[MACE-MPA-0 (machine-learned potential)] HfZr2PtTe8 (space group No. 156), Bi at the Te position (site 3 of 8), site fraction 1/32 (remark: doubtful: it includes the strain energy of another functional's geometry): substitution energy = 1.46 eV
[r2SCAN+SOC] MgScPt (space group No. 157), Au at the Pt position (next to 6 Mg and 3 Sc), site fraction 1/18 (remark: doubtful: it includes the strain energy of another functional's geometry): substitution energy = 0.85 eV
[AM05] CaRh3Sn2 (space group P6mm), Ta substituting for Ca, 1 in 6 (remark: doubtful: it includes the strain energy of another functional's geometry): substitution energy = 1.77 eV
[DFT (LDA)] In6As5Sb (space group No. 2), S at the As position (site 2 of 3), site fraction 1/10 (remark: doubtful: it includes the strain energy of another functional's geometry): substitution energy = -1.16 eV